Computed values

formula, space group, system, theory, remark, result
La₃BO₃N₂, Pnma, "C substituting for O, 4c lattice site at (0.4, 0.25, 0.42) in reduced coordinates", r²SCAN with HSE06 band edges, -, (−1/−2) level relative to the valence band maximum 1.98 eV; (−1/−2) level's depth below the conduction band minimum 0.17 eV
baddeleyite-type HfO₂, -, Si substituting for Hf complexed with Ba substituting for Hf, PBE0, the host may rearrange around Ba_Hf–Si_Hf(0), (0/−2) level relative to the valence band maximum 2.29 eV
GeAsS, Pnna, Cl substituting for S, DD-RSH-CAM, further charges may be stable, (+1/−1) level relative to the valence band maximum 1.87 eV; (+1/−1) level's depth below the conduction band minimum 0.95 eV
Ba2LaAg5S6, C2/m, Y on Ba's site, hybrid DFT (HSE06), -, (+1/−1) level relative to the valence band maximum 2.10 eV; (+1/−1) level's depth below the conduction band minimum 0.16 eV